Calculated properties

When Sn migration by the vacancy mechanism in Mo3Al (Pm-3n) (on Mo's site, paired with a vacancy of Mo) is calculated with DFT-r2SCAN, the tin Bader net charge in the minimum-energy state is -0.42 e, the local magnetic moment on Sn in the most stable configuration is 0 μB, the relaxation volume in the lowest-energy state is 0.9 Å3, the nearest tin-aluminum separation in the lowest-energy state is 2.73 Å and the nearest tin-molybdenum separation in the lowest-energy state is 2.84 Å.
We ran DFT-r2SCAN on interstitial O near the interfaces of ZrO2 over SiO2 on Si(001) (4.7 Å into the amorphous ZrO2 from interface 3, the second interface of SiO2 with ZrO2, bonded to 1 Si + 2 Zr at charge -2, Fermi level at the VBM of Si, against O2 molecules) (remark: one site in one model; includes a wider rearrangement of the stack; the defect moves or rebonds away from this site; not converged with the cell's size; not checked against measurements) and found that its E_form(q = -2) is -3.23 eV.
When the gas-phase ion-pair formation e⁻ + SnH3(NEt2) → SnH3⁻ + NEt2⁺ (rearranged) + e⁻ is calculated with CCSD(T)//ωB97X-D3(BJ) (remark: not checked against measurements), the thermochemical threshold at 0 K is 5.85 eV.
We ran HSE06-D3(BJ)//r²SCAN+rVV10 with a CCSD(T) cluster correction on the reaction O-H* + ZnMe2 → O-ZnMe* + CH4 (first ligand exchange) on SiO2(101) (α-cristobalite, 4.9 single silanols/nm²) (1.63 nm² surface cell) (remark: r2SCAN+rVV10 missed its lab check on barriers) and found that its E(TS) − E(adsorbed reactants) is 0.66 eV, its relative energy of the TS (separated reactants = 0) is 0.05 eV, its reverse barrier height measured from the adsorbed product state is 1.63 eV and its overall barrier for reaction and desorption, taken as the largest uphill energy difference from any earlier to any later state is 0.66 eV.